DFT-PBEsol gives In₂Al₇Ni₆ in No. 146 a near-Fermi-level density of states (DOS, window half-width ≈ 0.4 eV) of 0.300 states/eV per atom.
DFT (LDA) predicts that Hf6NiSb2 in P31m has a near-Fermi-level density of states (DOS, window half-width ≈ 0.4 eV) of 0.671 states/eV per atom.
DFT-PBE predicts that a Si substitutional on Sb (next to 3 Ge and 1 Hg) in HgGeSb₂ in No. 160 (25% Si) has a near-Fermi-level density of states (DOS, window half-width ≈ 0.4 eV) of 0.331 states/eV per atom.
DFT (LDA) predicts that an O substitutional on N (next to 6 Hf) in NbHf₃N₄ in No. 221 (1 in 16) has a near-Fermi-level density of states (DOS, window half-width ≈ 0.4 eV) of 0.371 states/eV per atom.